First-principles data

## K2CrCl4 in Cmce
DFT (PBE) results
volume: 28.1 A^3/atom

## RbInSb2 in I-42d
r²SCAN+rVV10 results
volume: 38.3 A^3/atom